{"formula": "N on O's site in amorphous In-Zn oxide (In:Zn = 2:1)", "case": "Fermi level at the conduction band minimum, against ½N2 and ½O2", "xc": "HSE06 (relaxed in HSE06)", "remark": "a learned potential made the glass; not checked against measurements, and a related check on crystals missed", "standard deviation over sites of the formation energy (charge +1) [eV]": 0.47, "standard deviation over sites of the formation energy (charge 0) [eV]": 0.21, "standard deviation over sites of the formation energy (charge -1) [eV]": 0.36}
{"formula": "Cl at an interstitial site in low-density amorphous InGaZnO4, ρ = 5.53 g cm⁻³", "case": "electron chemical potential at the CBM, ½Cl2 as the reservoir", "xc": "DFT-HSE06", "remark": "a learned potential made the glass; not checked against measurements", "standard deviation over sites of the formation energy (charge -1) [eV]": 0.34}
{"formula": "an O vacancy in amorphous In-Ga-Zn oxide (In:Ga:Zn = 1:3:6)", "case": "Fermi level at the conduction band minimum, against ½O2", "xc": "DFT-HSE06", "remark": "a learned potential made the glass; not checked against measurements", "standard deviation over sites of the formation energy (charge +2) [eV]": 0.68}
{"formula": "oxygen vacancy in amorphous indium–gallium–zinc oxide (In:Ga:Zn atomic ratio 3:2:1)", "case": "electron chemical potential at the CBM, ½O2 as the reservoir", "xc": "DD-PBE0", "remark": "a learned potential made the glass; not checked against measurements", "standard deviation over sites of the formation energy (charge +2) [eV]": 0.58}
{"formula": "H_i defect in amorphous In-Ga-Zn oxide, cation ratio In:Ga:Zn = 5:1:3", "case": "electron chemical potential at the CBM, ½H2 as the reservoir", "xc": "HISS", "remark": "a learned potential made the glass; not checked against measurements", "standard deviation over sites of the formation energy (charge +1) [eV]": 0.28, "standard deviation over sites of the formation energy (charge -1, counting only the hydride at -1) [eV]": 0.25}
{"formula": "interstitial H in amorphous In-Ga-Zn oxide (In:Ga:Zn = 2:1:2)", "case": "Fermi level at the conduction band minimum, against ½H2", "xc": "DFT-r2SCAN", "remark": "a learned potential made the glass; not checked against measurements; some of its traps are shallow in r2SCAN, and may ionise in a larger cell", "standard deviation over sites of the formation energy (charge -1) [eV]": 0.35}
{"formula": "Cl_O in amorphous In-Ga-Zn-O (In:Ga:Zn = 2:3:1)", "case": "EF = E_CBM, μ referenced to ½Cl2 and ½O2", "xc": "HISS", "remark": "a learned potential made the glass; not checked against measurements; some of its traps are shallow in r2SCAN, and may ionise in a larger cell", "standard deviation over sites of the formation energy (charge -1) [eV]": 0.61}
{"formula": "V_O containing one H in amorphous In_10Ga_1Zn_1O_x", "case": "EF = E_CBM, μ referenced to ½O2 and ½H2", "xc": "DD-PBE0", "remark": "a learned potential made the glass; not checked against measurements", "standard deviation over sites of the formation energy (charge +1) [eV]": 0.31}
{"formula": "N on O's site in amorphous In-Ga-Zn oxide (In:Ga:Zn = 3:1:1)", "case": "Fermi level at the conduction band minimum, against ½N2 and ½O2", "xc": "DFT-r2SCAN", "remark": "a learned potential made the glass; not checked against measurements, and a related check on crystals missed; a single hole may be bound too weakly", "standard deviation over sites of the formation energy (charge 0) [eV]": 0.27}
{"formula": "O vacancy in amorphous In–Ga–O with a cation ratio In:Ga of 3:1", "case": "electron chemical potential at the CBM, ½O2 as the reservoir", "xc": "DD-PBE0", "remark": "a learned potential made the glass; not checked against measurements; some of its traps are shallow in r2SCAN, and may ionise in a larger cell", "standard deviation over sites of the formation energy (charge 0) [eV]": 0.41}
{"formula": "F on O's site in amorphous In-Ga-Zn oxide (In:Ga:Zn = 2:1:1)", "case": "Fermi level at the conduction band minimum, against ½F2 and ½O2", "xc": "HISS", "remark": "a learned potential made the glass; not checked against measurements; the sites that gave a value needn't be typical; some sites trap no further electrons; some of its traps are shallow in r2SCAN, and may ionise in a larger cell", "standard deviation over sites of the formation energy (charge -1) [eV]": 1}
{"formula": "an O vacancy holding one H in amorphous In-Ga-Zn oxide (In:Ga:Zn = 4:1:1)", "case": "Fermi level at the conduction band minimum, against ½O2 and ½H2", "xc": "HISS", "remark": "a learned potential made the glass; not checked against measurements; some of its traps are shallow in r2SCAN, and may ionise in a larger cell", "standard deviation over sites of the formation energy (charge -1) [eV]": 0.56}
{"formula": "Cl on O's site in amorphous In-Ga oxide (In:Ga = 2:1)", "case": "Fermi level at the conduction band minimum, against ½Cl2 and ½O2", "xc": "DFT-r2SCAN", "remark": "a learned potential made the glass; not checked against measurements; some sites trap no further electrons", "standard deviation over sites of the formation energy (charge +1) [eV]": 0.32}
{"formula": "O vacancy in amorphous Ga–Zn–O with a cation ratio Ga:Zn of 1:5", "case": "electron chemical potential at the CBM, ½O2 as the reservoir", "xc": "HISS", "remark": "a learned potential made the glass; not checked against measurements", "standard deviation over sites of the formation energy (charge +2) [eV]": 0.78, "standard deviation over sites of the formation energy (charge 0) [eV]": 0.35}
{"formula": "substitutional Cl at the O site in amorphous In2O3", "case": "EF = E_CBM, μ referenced to ½Cl2 and ½O2", "xc": "HSE06 (relaxed in HSE06)", "remark": "a learned potential made the glass; not checked against measurements; some sites trap no further electrons", "standard deviation over sites of the formation energy (charge +1) [eV]": 0.50}
{"formula": "Cl-doped amorphous In-Ga-O (one Cl_O, In:Ga = 1:2)", "case": "EF = E_CBM, μ referenced to ½Cl2 and ½O2", "xc": "HISS", "remark": "a learned potential made the glass; not checked against measurements", "standard deviation over sites of the formation energy (charge +1) [eV]": 0.79}